Calculated properties

We ran r²SCAN+rVV10 on the (001) surface of Ag2Pd7F18 (space group P21/c, #14) and found that its surface energy is 0.90 J/m2.
We ran r²SCAN+rVV10 on the (331) surface of PdPtIn2 (space group Fm-3m, #225) and found that its surface energy is 1.21 J/m2.
When the (0001) surface of CsScHf3Se8 (space group P-3m1) is calculated with r²SCAN+rVV10, the surface energy is 0.17 J/m2.
We ran r2SCAN meta-GGA on the (10-11) surface of Zr2CO (space group P63mc, #186) and found that its surface energy is 2.05 J/m2.
We ran r²SCAN+rVV10 on the (100) surface of Cs6TlPb5Br18 (space group P-1, #2) and found that its surface energy is 0.25 J/m2.
When the (01-11) surface of hexagonal La2O3 is calculated with r²SCAN+rVV10, the surface energy is 0.94 J/m2.
We ran r2SCAN meta-GGA on the (010) surface of BiAs3O9 (space group Cc) and found that its surface energy is 0.73 J/m2.
When the (331) surface of Hf3GeSi5 (space group Cmcm, #63) is calculated with r2SCAN meta-GGA, the surface energy is 1.51 J/m2.
When the (100) surface of Ge2S3 (space group P21/c) is calculated with r2SCAN meta-GGA, the surface energy is 0.04 J/m2.
We ran r2SCAN meta-GGA on the (101) surface of KBiO(SO4) (space group I-4, #82) and found that its surface energy is 0.09 J/m2.
We ran r²SCAN+rVV10 on the (31-2) surface of PtAg2 (space group C2/m) and found that its surface energy is 1.52 J/m2.
When the (211) surface of TaW3 (space group Fm-3m, #225) is calculated with r2SCAN meta-GGA, the surface energy is 3.67 J/m2.
When the (111) surface of TiAl2Si (space group I4/mmm, #139) is calculated with r2SCAN meta-GGA, the surface energy is 1.40 J/m2.
When the (111) surface of Sc4Mg23 (space group F-43m, #216) is calculated with r2SCAN meta-GGA, the surface energy is 0.68 J/m2.
When the (001) surface of Ta2GeB2 (space group Pmmn, #59) is calculated with r2SCAN meta-GGA, the surface energy is 0.94 J/m2.
We ran r2SCAN meta-GGA on the (110) surface of MgZnTiO4 (space group P4122, #91) (remark: may be polar) and found that its surface energy is 1.71 J/m2.
When the (010) surface of Rb2Li2HfTe4 (space group C222, #21) is calculated with r²SCAN+rVV10, the surface energy is 0.28 J/m2.
When the (100) surface of Rb2CdSn2S4 (space group Iba2, #45) is calculated with r2SCAN meta-GGA, the surface energy is 0.16 J/m2.
When the (110) surface of RuTeS (space group P213, #198) is calculated with r²SCAN+rVV10, the surface energy is 1.45 J/m2.
When the (211) surface of Pt3Ge (space group I4/mcm, #140) is calculated with r2SCAN meta-GGA, the surface energy is 1.48 J/m2.
We ran r2SCAN meta-GGA on the (100) surface of ZnGaAlSiN4 (space group Pc, #7) and found that its surface energy is 2.26 J/m2.
When the (1-10) surface of CaLa3Hf2Ru2O12 (space group P1, #1) is calculated with r2SCAN meta-GGA, the surface energy is 1.40 J/m2.
When the (321) surface of Li3La3Sb4 (space group I-43d) is calculated with r2SCAN meta-GGA, the surface energy is 0.64 J/m2.
When the (02-21) surface of Ti2Mo4CoAl (space group R-3m) is calculated with r2SCAN meta-GGA, the surface energy is 2.73 J/m2.